MAX-phase Ti2GaC, +2.4% strain along [0001], no Poisson relaxation by DFT (LDA) -> calculated band-gap energy 0.00 eV
GeBiSbTe4 (space group P21/m, no. 11) by r²SCANh -> calculated band-gap energy 0.89 eV; vs expt.: GeBiSbTe4 (trigonal, R-3m): band gap = 0.2 eV
LaFeIrSi2 (space group C2) by optB88-vdW -> calculated band-gap energy 0.00 eV
TaPt3 (space group I4/mmm) by HSEsol -> calculated band-gap energy 0.00 eV
ZnNi5 (space group Cmmm, no. 65), +1.5% uniaxial deformation along [100] by DFT-HSE06 -> calculated band-gap energy 0.00 eV
NbPt4S6Se4 (space group P3m1, no. 156), +0.8% uniaxial deformation along [11-20] by r²SCAN+rVV10 -> calculated band-gap energy 0.00 eV
Sr2Al3GaSe8 (space group Pm, no. 6), with the lattice vectors of Ba2Al3GaSe8 by DFT-HSE06 -> calculated band-gap energy 3.64 eV
BaAg2As2 (space group I4/mmm), +1.6% uniaxial strain along [001] by DFT-HSE06 -> calculated band-gap energy 0.00 eV